DFT results

Task: estimate the DFT (r2SCAN) result for LaAlSe2 (Pm).
Answer: mean nearest-neighbor distance dNN(Se) 2.506 angstrom